DFT results

Within r2SCAN+rVV10, K$_2$LiScCl$_6$ (space group P2$_1$/c, No. 14) is found to have an electrons per atom (filled shells, K 3p) of 6.0, a band centre from the valence band top (filled shells, K 3p) of -11.07 eV, an electrons per atom (filled shells, Sc 3d) of 1.5, an electrons per atom (filled shells, Cl 3p) of 5.6 and a band centre from the valence band top (filled shells, Cl 3p) of -1.21 eV.

Within r2SCAN, La$_{12}$Fe$_3$In$_2$ (space group I4/mmm, No. 139) is found to have an electrons per atom (filled shells, In 5s) of 1.2, a band centre from the Fermi level (filled shells, In 5s) of -5.37 eV, an electrons per atom (filled shells, In 5p) of 2.3 and a band centre from the Fermi level (filled shells, In 5p) of -1.29 eV.

YInGaSn (space group Pmmm, No. 47) was studied in r2SCAN, where its electrons per atom (filled shells, Sn 5p) equals 2.6 and its band centre from the Fermi level (filled shells, Sn 5p) equals -3.12 eV.

Within r2SCAN+rVV10, CsAgBaBr$_4$ (space group P2$_1$/m, No. 11) is found to have an electrons per atom (filled shells, Br 4p) of 5.7 and a band centre from the valence band top (filled shells, Br 4p) of -1.93 eV.

Mg$_2$InIrO$_6$ (space group R3, No. 146) was studied in r2SCAN, where its electrons per atom (filled shells, O 2p) equals 5.1 and its band centre from the valence band top (filled shells, O 2p) equals -3.63 eV.

uranyl selenate (space group P2$_1$/c, No. 14) was studied in r2SCAN, where its electrons per atom (filled shells, U 6d) equals 1.6, its band centre from the valence band top (filled shells, U 6d) equals -3.36 eV, its electrons per atom (filled shells, U 5f) equals 2.6, its band centre from the valence band top (filled shells, U 5f) equals -1.64 eV, its electrons per atom (filled shells, Se 4p) equals 1.4 and its band centre from the valence band top (filled shells, Se 4p) equals -5.41 eV.

Ag$_2$CoV$_2$S$_6$ (space group C2/m, No. 12) was studied in r2SCAN, where its electrons per atom (filled shells, Ag 4d) equals 9.8, its band centre from the valence band top (filled shells, Ag 4d) equals -3.74 eV, its electrons per atom (filled shells, Co 3d) equals 7.6, its band centre from the valence band top (filled shells, Co 3d) equals -1.85 eV, its electrons per atom (filled shells, V 3d) equals 3.7 and its band centre from the valence band top (filled shells, V 3d) equals -2.19 eV.

YNiSn (space group P$\bar{6}$2m, No. 189) was studied in r2SCAN, where its electrons per atom (filled shells, Sn 5p) equals 3.0 and its band centre from the Fermi level (filled shells, Sn 5p) equals -2.91 eV.

Within r2SCAN, BaIn$_2$O$_4$ (space group P2$_1$/c, No. 14) is found to have an electrons per atom (filled shells, Ba 5p) of 5.9, a band centre from the valence band top (filled shells, Ba 5p) of -10.57 eV, an electrons per atom (filled shells, In 5s) of 0.6, a band centre from the valence band top (filled shells, In 5s) of -4.78 eV, an electrons per atom (filled shells, In 5p) of 0.8 and a band centre from the valence band top (filled shells, In 5p) of -2.91 eV.

Within r2SCAN, Mg$_2$TiGeN$_4$ (space group Pmn2$_1$, No. 31) is found to have an electrons per atom (filled shells, Ti 3d) of 2.2, a band centre from the valence band top (filled shells, Ti 3d) of -2.15 eV, an electrons per atom (filled shells, Ge 4s) of 1.0, a band centre from the valence band top (filled shells, Ge 4s) of -10.22 eV, an electrons per atom (filled shells, Ge 4p) of 1.2 and a band centre from the valence band top (filled shells, Ge 4p) of -3.54 eV.

Within r2SCAN, CaCo$_2$Ga$_5$ (space group Immm, No. 71) is found to have an electrons per atom (filled shells, Co 3d) of 8.0, a band centre from the Fermi level (filled shells, Co 3d) of -1.49 eV, an electrons per atom (filled shells, Ga 4s) of 1.1, a band centre from the Fermi level (filled shells, Ga 4s) of -6.39 eV, an electrons per atom (filled shells, Ga 4p) of 2.2 and a band centre from the Fermi level (filled shells, Ga 4p) of -3.50 eV.

Within r2SCAN, ScZrAg$_6$ (space group Pmm2, No. 25) is found to have an electrons per atom (filled shells, Sc 3d) of 1.9, a band centre from the Fermi level (filled shells, Sc 3d) of -2.11 eV, an electrons per atom (filled shells, Zr 4d) of 3.2, a band centre from the Fermi level (filled shells, Zr 4d) of -2.16 eV, an electrons per atom (filled shells, Ag 4d) of 9.8 and a band centre from the Fermi level (filled shells, Ag 4d) of -5.21 eV.

Within r2SCAN, La$_2$RuAl$_3$ (space group P6$_3$/mmc, No. 194) is found to have an electrons per atom (filled shells, La 5d) of 2.3, a band centre from the Fermi level (filled shells, La 5d) of -2.23 eV, an electrons per atom (filled shells, La 4f) of 0.2, a band centre from the Fermi level (filled shells, La 4f) of -1.36 eV, an electrons per atom (filled shells, Ru 4d) of 7.4 and a band centre from the Fermi level (filled shells, Ru 4d) of -1.89 eV.

Within r2SCAN+rVV10, Sn$_5$BiSb$_4$ (space group I4/mmm, No. 139) is found to have an electrons per atom (filled shells, Bi 6p) of 3.2, a band centre from the Fermi level (filled shells, Bi 6p) of -2.93 eV, an electrons per atom (filled shells, Sb 5s) of 1.7, a band centre from the Fermi level (filled shells, Sb 5s) of -9.12 eV, an electrons per atom (filled shells, Sb 5p) of 3.3 and a band centre from the Fermi level (filled shells, Sb 5p) of -2.87 eV.

Within r2SCAN, BaIr$_2$GaB (space group I4mm, No. 107) is found to have an electrons per atom (filled shells, Ba 5p) of 5.9, a band centre from the Fermi level (filled shells, Ba 5p) of -13.62 eV, an electrons per atom (filled shells, Ir 5d) of 8.0, a band centre from the Fermi level (filled shells, Ir 5d) of -2.99 eV, an electrons per atom (filled shells, Ga 4s) of 1.4 and a band centre from the Fermi level (filled shells, Ga 4s) of -6.28 eV.

Within r2SCAN, Ti$_2$V$_2$Al (space group C2/m, No. 12) is found to have an electrons per atom (filled shells, Ti 3d) of 2.9, a band centre from the Fermi level (filled shells, Ti 3d) of -1.58 eV, an electrons per atom (filled shells, V 3d) of 3.9, a band centre from the Fermi level (filled shells, V 3d) of -1.56 eV, an electrons per atom (filled shells, Al 3p) of 2.6 and a band centre from the Fermi level (filled shells, Al 3p) of -2.77 eV.

Within r2SCAN, YNb6Sn6 (space group Immm) is found to have an electrons per atom (filled shells, Sn 5p) of 2.7 and a band centre from the Fermi level (filled shells, Sn 5p) of -2.76 eV.

Within r2SCAN, Y$_2$AuZn$_3$Ga$_4$ (space group P$\bar{4}$m2, No. 115) is found to have an electrons per atom (filled shells, Y 4d) of 2.3, a band centre from the Fermi level (filled shells, Y 4d) of -2.32 eV, an electrons per atom (filled shells, Au 5d) of 9.5, a band centre from the Fermi level (filled shells, Au 5d) of -5.26 eV, an electrons per atom (filled shells, Zn 3d) of 9.9 and a band centre from the Fermi level (filled shells, Zn 3d) of -7.77 eV.

Within r2SCAN+U+rVV10, molybdenum pentafluoride (space group C2/c, No. 15) is found to have an electrons per atom (filled shells, Mo 4d) of 3.1, a band centre from the valence band top (filled shells, Mo 4d) of -5.18 eV, an electrons per atom (filled shells, F 2p) of 5.4 and a band centre from the valence band top (filled shells, F 2p) of -4.21 eV.

LiSrIn$_2$Br$_5$ (space group Cmc2$_1$, No. 36) was studied in r2SCAN+rVV10, where its electrons per atom (filled shells, In 5s) equals 1.9, its band centre from the valence band top (filled shells, In 5s) equals -2.70 eV, its electrons per atom (filled shells, In 5p) equals 0.8, its electrons per atom (filled shells, Br 4p) equals 5.6 and its band centre from the valence band top (filled shells, Br 4p) equals -2.78 eV.

Rh2CrGa (space group P4/mmm) was studied in r2SCAN, where its electrons per atom (filled shells, Ga 4p) equals 2.2 and its band centre from the Fermi level (filled shells, Ga 4p) equals -4.03 eV.

W$_3$Ir$_2$N (space group P4$_1$32, No. 213) was studied in r2SCAN, where its electrons per atom (filled shells, W 5d) equals 4.8, its band centre from the Fermi level (filled shells, W 5d) equals -3.54 eV, its electrons per atom (filled shells, Ir 5d) equals 7.8, its band centre from the Fermi level (filled shells, Ir 5d) equals -3.86 eV, its electrons per atom (filled shells, N 2p) equals 4.1 and its band centre from the Fermi level (filled shells, N 2p) equals -6.73 eV.

Within r2SCAN+rVV10, (H3O)SbF6 (space group I213) is found to have an electrons per atom (filled shells, H 1s) of 0.4, a band centre from the valence band top (filled shells, H 1s) of -6.59 eV, an electrons per atom (filled shells, F 2p) of 5.6 and a band centre from the valence band top (filled shells, F 2p) of -1.41 eV.

C6H4CrErNO6 (space group P212121) was studied in r2SCAN+rVV10, where its electrons per atom (filled shells, Cr 3d) equals 3.9, its band centre from the valence band top (filled shells, Cr 3d) equals -3.90 eV, its electrons per atom (filled shells, C 2p) equals 2.7, its band centre from the valence band top (filled shells, C 2p) equals -4.28 eV, its electrons per atom (filled shells, O 2p) equals 4.7 and its band centre from the valence band top (filled shells, O 2p) equals -2.39 eV.